ordered Mg₀.₇₅Zn₀.₂₅O (space group Pm-3m) / PBEsol / static relative permittivity: 12.7